DFT results

At the r2SCAN+rVV10 level, a neutral Cl vacancy in a sheet of CoCl3 (32-atom cell, Cl-rich) (remark: doubtful: the cell isn't fully relaxed) shows an E_f of 3.01 eV.
At the BEEF-vdW level, the (110) face of potassium plutonium chloride (K₂PuCl₆) (space group C2/m, No. 12) (5.9 Å thick film) (remark: doubtful: it includes the strain energy of another functional's geometry) shows a specific surface energy of 0.11 J m-2.
According to HSE06, the (10-10) face of Nb-W-Mo compound Nb₃W₂Mo₄ (space group P-3m1, No. 164) (7.8 Å thick film) has a work function φ of 3.94 eV.
At the HSE06 level, the (001) surface of Zn2ZrF8 (space group C2/m) (8.5 Å film) shows an electron affinity of 2.69 eV.
At the PBEsol level, hafnium palladium bismuth antimonide (Hf₃Pd₃BiSb₂) (space group P-62m, No. 189) shows a formation energy from the elements of -0.49 eV per atom.
At the HSE06 level, Re incorporated on the W sublattice (Re(W)) in tungsten aluminum oxide (WAlO₄) (space group Cmmm, No. 65) (substituted fraction x = 1/4) shows a M_tot per cell of 1 μ_B.
At the PBEsol level, Sn incorporated on the Pt sublattice (Sn(Pt)) in a sheet of platinum ditelluride (PtTe₂) (substituted fraction x = 1/12) shows a computed largest eigenvalue gap in the neighborhood of the Fermi level of 0.663 eV and a computed HOMO-LUMO gap of 0.663 eV.
According to PBEsol, Fe incorporated on the Ni sublattice (Fe(Ni)) in nickel cobalt sulfide (NiCo₂S₄) (space group I4₁/amd, No. 141) (substituted fraction x = 1/4) has a substitution energy E_sub of 0.33 eV.
At the r2SCAN level, Ti incorporated on the In sublattice (Ti(In)) in zinc blende indium(III) arsenide (substituted fraction x = 1/16) shows a length of lattice vector a of 6.095 Å, an average nearest-neighbor distance at the 4-coordinate dopant site of 2.528 Å and a relative change in volume per atom of -0.671 %.
At the HSE06 level, the (311) surface of purple plague (AuAl2) (space group Fm-3m) (9.1 Å film) shows a computed bandgap of 0.00 eV. Measurements on bulk AuAl2 (Fm-3m) find a band gap of 0 eV (a metal, no gap).
According to TASK, S substituting for O (site 3 of 4) in TiSi3O8 (space group P3) (1 in 24) has a computed largest eigenvalue gap in the neighborhood of the Fermi level of 3.942 eV and a computed HOMO-LUMO gap of 3.942 eV.
At the r2SCAN+D3(BJ) level, the (110) face of Rh-Al compound Rh₈Al (space group I4/mmm, No. 139) (22.7 Å thick film) shows a DOS within ~0.2 eV of E_F of 1.427 states/eV per atom.
According to HSE06, the Ba-Ag-Bi compound BaAgBi (space group P-6m2, No. 187) (remark: doubtful: it includes the strain energy of another functional's geometry) has a formation energy from the elements of -0.76 eV per atom.
According to SCAN, Sb incorporated on the Se sublattice (Sb(Se)) in Pb₂SeS (space group P4/mmm, No. 123) (doped at 1 in 8, biaxially strained by +0.75% in the (001) plane) (remark: doubtful: it includes the strain energy of another functional's geometry) has a substitution energy E_sub of 1.97 eV.
According to PBEsol, tin germanide (Sn₃Ge₁₃) (space group Cm, No. 8) has a DOS within ~0.4 eV of E_F of 0.130 states/eV per atom.
At the HSE06 level, Mo incorporated on the Nb sublattice (Mo(Nb)) in cubic niobium stannide (substituted fraction x = 1/24) (remark: doubtful: it includes the strain energy of another functional's geometry) shows a substitution energy E_sub of 0.07 eV.
At the N12-SX level, the (100) face of indium gallium aluminum phosphide (InGa₂Al₃P₆) (space group C2, No. 5) (5.9 Å thick film) shows a computed bandgap of 1.20 eV.
At the PBEsol level, a neutral N interstitial (Nᵢ) in Nb-Pd compound Nb₈Pd (space group I4/mmm, No. 139) (Pd-rich environment, 27 atoms per supercell) shows an E_f of -2.11 eV.
According to r2SCAN, the (001) face of Mg-Zr compound MgZr (space group P4/nmm, No. 129) (9.5 Å thick film) has a specific surface energy of 0.94 J m-2.
According to optB88-vdW, Fe2CoNiGe8 (space group Immm) has a DOS within ~0.4 eV of E_F of 0.382 states/eV per atom, a spin polarization around the Fermi energy of 24.56 % and a largest on-site spin moment of 0.660 μ_B.
According to HSE06, a Sc₂ZrNiAu₂Al₃(010) slab (space group Amm2, No. 38) (12.5 Å thick film) has a work function φ of 3.84 eV.
According to PET-OMat-S (machine-learned potential), Mg₂Zn₃SSe₄ (space group Cm, No. 8) has a formation energy from the elements of -0.94 eV per atom.
According to PBEsol, In incorporated on the Sn sublattice (In(Sn)) in Y-Sn-Bi compound Y₄SnBi₂ (space group I-42d, No. 122) (substituted fraction x = 1/4) has a substitution energy E_sub of 0.82 eV.
According to r2SCAN, the (111) face of francium palladium bromide (Fr₂PdBr₆) (space group Fm-3m, No. 225) (18.6 Å thick film) has a specific surface energy of 0.09 J m-2.
According to EAM (force field), the Ti-Mo-Al compound TiMo₂Al (space group F-43m, No. 216) has a Voigt–Reuss–Hill shear modulus of 51.84 GPa, a Young's modulus E in the Hill approximation of 138.1 GPa, an elastic constant C11 of 183.4 GPa, an elastic constant C12 of 113.7 GPa, an elastic constant C44 of 67.63 GPa and a ν_VRH of 0.332.
According to PBEsol, W substituting for Ru in Ba3ZrRu2O9 (space group P63/mmc) (1 in 4) has a DOS within ~0.4 eV of E_F of 0.348 states/eV per atom.
At the PBEsol level, the Fe-Pd-Pt compound FePdPt₃ (space group Cm, No. 8) shows an atomic volume of 14.4 Å³ per atom.
According to r2SCAN, the (110) surface of Pd3NiCu2 (space group P4/mmm) (8.3 Å film) has a DOS within ~0.2 eV of E_F of 0.530 states/eV per atom, a spin polarization around the Fermi energy of -55.58 % and a largest on-site spin moment of 1.152 μ_B.
At the HISS level, the (10-11) face of Mg-Pt-Ga compound MgPt₃Ga₃ (space group R-3, No. 148) (11.0 Å thick film) (remark: doubtful: it includes the strain energy of another functional's geometry) shows a specific surface energy of 1.38 J m-2.
According to HSE06, an InGa₂N₂As(100) slab (space group Imm2, No. 44) (6.9 Å thick film) (remark: doubtful) has an electron affinity of 4.27 eV.
According to PBEsol+DMFT, RbFeS₂O₈ (space group P-3, No. 147) (remark: not the ground state) has a max. long-lived d moment (PM state) of 4.725 μ_B and a max. d-shell μ_inst of 4.750 μ_B.
According to TM, WMoS₂Te₂ (space group Pm, No. 6) (remark: doubtful) has an average electron effective mass of 0.87 m_0.